First-principles data

PET-OMat-S (machine-learned potential) run on WMoO6 (tungsten molybdenum oxide) in P4cc finished: lowest optical phonon at the zone centre (negative if imaginary) = -107.3 cm⁻¹
PBE run on Fe-Pt-Ni compound FePt2Ni9 in Cmmm, +3% biaxial strain in the (001) plane finished: calculated band gap = 0.00 eV